Computed values

intermetallic Co3Rh4Ga (Im-3m), double counting: fixed, kelvin: 600
functional: PBEsol+DMFT at 600 K with a fixed double counting, paramagnetic
energy gap from paramagnetic DMFT: 0.0 eV
ratio of the DMFT effective mass to the band mass: 4.3
DMFT Sommerfeld coefficient per mole of formula units: 321.9 mJ/(mol K²)
largest long-lived local moment along one axis in paramagnetic DMFT: 1.7 μB
largest instantaneous local magnetic moment along one axis from DMFT: 1.97 μB

barium samarium niobate (Fm-3m)
functional: GW (G0W0 from r2SCAN)
remark: 4f levels left out
theoretical band gap: 4.92 eV

zinc manganese iodide Zn2MnI6 (P2/c)
functional: r2SCAN+U+rVV10
formation enthalpy: -0.70 eV atom⁻¹

intermetallic Mn4Co3Al (R3m)
functional: DFT-r2SCAN
site magnetic moment (max.): 3.29 μB
saturation magnetisation μ_0M_s: 1.20 T
absolute spin polarisation at the Fermi level: 100 %
magnetic energy difference ΔE = E_other − EFM (lowest-energy other order): -128 meV per magnetic atom